Simulation summary

Calculations on Ga₂SiO₅ in Cmcm, no. 63 with r2SCAN yield a lattice parameter a of 3.555 Å, a unit-cell edge length b of 9.661 Å and a unit-cell parameter c of 9.324 Å.